First-principles data

Calculations on the [In(C3H5O3)(H2O)4]2+ cation in aqueous media (octahedral, singlet, ligand bound by 1 alcohol OH and 1 carboxyl O, protonated at coordinated alcohol O; ligand, in any protonation state: L-lactate) with B3LYP-D4/C-PCM with no outer waters yield a bond length from In to the ligand's carboxyl O of 2.118 Å, a bond length from In to the ligand's alcohol OH of 2.220 Å, a shortest bond length from In to water of 2.192 Å and a longest bond length from In to water of 2.217 Å.